DFT results

At the HSE06+D3 level, CO2S12 (C2/m, no. 12) shows a net spin moment of 0.00 μB per atom.

According to r²SCAN, Co2MgO4 (P2/m, no. 10) has a net spin moment of 0.00 μB per atom.

At the r2SCANh level, AsCuSSi (R3m, no. 160) shows a net spin moment of 0.00 μB per atom.

At the r²SCAN level, O2S2Sc3 (R-3m, no. 166) shows a net spin moment of 0.00 μB per atom.

According to r²SCAN, CrFKMnO4 (Pna21, no. 33) has a net spin moment of 0.00 μB per atom.

At the r²SCAN level, Bi3CdLi3Mg2Pt3 (I-4m2, no. 119) shows a net spin moment of 0.00 μB per atom.

At the r²SCAN level, Li2In3Ge3 (P-6m2) shows a net spin moment of 0.00 μB per atom.

According to r²SCAN, AgN4Pa3S2 (R3m, no. 160) has a net spin moment of 0.00 μB per atom.